Computed values

| Formula | Space group | Method | Remark | Maximum zone-center phonon frequency (no LO-TO splitting) [cm⁻¹] |
|---|---|---|---|---|
| Ba8Sb4H2O | I4/mmm, No. 139 | r²SCAN+rVV10 | has imaginary modes; without LO-TO splitting | 879 |
| CsHSO4 | P21/c | r²SCAN | without LO-TO splitting | 2964 |